Calculated properties

According to r²SCAN + spin-orbit coupling, mobile holes (h⁺) in potassium cyanide [Pmmn, No. 59] has a Seebeck coefficient at 300 K and a carrier concentration of 1e+18 cm⁻³ of 668 uV/K, a Seebeck coefficient at 300 K and a carrier concentration of 1e+19 cm⁻³ of 470 uV/K, a Seebeck coefficient at 300 K and a carrier concentration of 1e+20 cm⁻³ of 275 uV/K and a Seebeck coefficient at 300 K and a carrier concentration of 1e+21 cm⁻³ of 112 uV/K.
According to r²SCAN + spin-orbit coupling, mobile holes (h⁺) in chalcopyrite silver aluminium sulfide has a Seebeck coefficient at 300 K and a carrier concentration of 1e+18 cm⁻³ of 748 uV/K, a Seebeck coefficient at 300 K and a carrier concentration of 1e+19 cm⁻³ of 550 uV/K, a Seebeck coefficient at 300 K and a carrier concentration of 1e+20 cm⁻³ of 354 uV/K and a Seebeck coefficient at 300 K and a carrier concentration of 1e+21 cm⁻³ of 166 uV/K.
According to r²SCAN + spin-orbit coupling, conduction-band electrons in Ca2BiVO6 [Cmc2_1, No. 36] (remark: The electrons are so heavy that they may hop rather than move in bands, which the calculation assumes) has a Seebeck coefficient at 300 K and a carrier concentration of 1e+18 cm⁻³ of -754 uV/K, a Seebeck coefficient at 300 K and a carrier concentration of 1e+19 cm⁻³ of -556 uV/K, a Seebeck coefficient at 300 K and a carrier concentration of 1e+20 cm⁻³ of -359 uV/K and a Seebeck coefficient at 300 K and a carrier concentration of 1e+21 cm⁻³ of -170 uV/K.
According to r²SCAN + spin-orbit coupling, conduction-band electrons in maleevite (BaSi2B2O8) has a Seebeck coefficient at 300 K and a carrier concentration of 1e+18 cm⁻³ of -411 uV/K, a Seebeck coefficient at 300 K and a carrier concentration of 1e+19 cm⁻³ of -220 uV/K and a Seebeck coefficient at 300 K and a carrier concentration of 1e+20 cm⁻³ of -72 uV/K.
According to r²SCAN + spin-orbit coupling, conduction-band electrons in Ba2ScTaS6 [P2_1/c, No. 14] (remark: The undoped crystal's own electrons and holes change the coefficient by 10 μV/K or more up to 10¹⁸ per cm³ at 900 K, and the second set's often at heavier doping and lower temperature too. Those values hang on the gap, and on giving electrons and holes the same relaxation time. r2SCAN usually makes a gap too narrow. HSE06 gives these bands a gap of 1.47 eV) has a Seebeck coefficient at 300 K and a carrier concentration of 1e+18 cm⁻³ of -554 uV/K, a Seebeck coefficient at 300 K and a carrier concentration of 1e+19 cm⁻³ of -365 uV/K, a Seebeck coefficient at 300 K and a carrier concentration of 1e+20 cm⁻³ of -193 uV/K and a Seebeck coefficient at 300 K and a carrier concentration of 1e+21 cm⁻³ of -44 uV/K.
At the r²SCAN + spin-orbit coupling level, mobile holes (h⁺) in Li4Sr3Sb4 [Immm, No. 71] (remark: The undoped crystal's own electrons and holes change the coefficient by 10 μV/K or more up to 10²⁰ per cm³ at 300 K, up to 10²¹ at 600 K and up to 10²¹ at 900 K, and the second set's often at heavier doping and lower temperature too. Those values, of which some even have their sign reversed, hang on the overlap, and on giving electrons and holes the same relaxation time. r2SCAN can close a real gap. HSE06 gives these bands no gap) shows a Seebeck coefficient at 300 K and a carrier concentration of 1e+18 cm⁻³ of -3 uV/K, a Seebeck coefficient at 300 K and a carrier concentration of 1e+19 cm⁻³ of -3 uV/K, a Seebeck coefficient at 300 K and a carrier concentration of 1e+20 cm⁻³ of 0 uV/K and a Seebeck coefficient at 300 K and a carrier concentration of 1e+21 cm⁻³ of 23 uV/K.
At the r²SCAN + spin-orbit coupling level, conduction-band electrons in chalcopyrite ZGP [I-42d, No. 122] shows a Seebeck coefficient at 300 K and a carrier concentration of 1e+18 cm⁻³ of -505 uV/K, a Seebeck coefficient at 300 K and a carrier concentration of 1e+19 cm⁻³ of -309 uV/K, a Seebeck coefficient at 300 K and a carrier concentration of 1e+20 cm⁻³ of -136 uV/K and a Seebeck coefficient at 300 K and a carrier concentration of 1e+21 cm⁻³ of -59 uV/K.
According to HSE06 + spin-orbit coupling, holes in InGeS3 [P-31m] has a Seebeck coefficient at 300 K and a carrier concentration of 1e+18 cm⁻³ of 637 uV/K, a Seebeck coefficient at 300 K and a carrier concentration of 1e+19 cm⁻³ of 439 uV/K, a Seebeck coefficient at 300 K and a carrier concentration of 1e+20 cm⁻³ of 242 uV/K and a Seebeck coefficient at 300 K and a carrier concentration of 1e+21 cm⁻³ of 68 uV/K.